DFT results

Within DFT-PBEsol, CsRbLi2Se2 (P4mm) is found to have a n_avg (long-wavelength limit, mean over directions) of 2.097 and a double refraction (ne − no) of -0.066.

YGa6AlN8 (P-42m) was studied in DFT-PBEsol, where its n_avg (long-wavelength limit, mean over directions) equals 2.490 and its double refraction (ne − no) equals 0.006.